Computed values

Sn2CO2, two-dimensional (2D) nanosheet by PBEsol -> E_vac − E_VBM 7.18 eV
cubic CaF2, +1% biaxial strain parallel to (111), zero out-of-plane strain by LDA -> lowest zone-centre optic mode frequency (negative when imaginary) 260.2 cm^-1, orientationally averaged electronic relative permittivity εr,∞ 2.356 [observed: unstrained CaF2 (fluorite, Fm-3m): electronic permittivity = 2.06 (above 10^12 Hz)]
1T-TaSe2 in P-3m1, -2.25% biaxial strain in the (0001) plane by PBE+D3(BJ) -> unit-cell parameter a 3.361 Å, unit-cell edge length c 6.218 Å, ρ_calc 9.252 g/cm3, avg. NN distance rNN 2.583 Å, shortest Se nearest-neighbour distance 2.583 Å, largest Se–ligand distance in the first coordination shell 2.583 Å [observed: unstrained TaSe2 (1T, P-3m1): a = 3.477, c = 6.272 Å, density = 8.569 g/cm³]
ZrSnTe4, two-dimensional (2D) nanosheet by PW91 -> electron work function 5.19 eV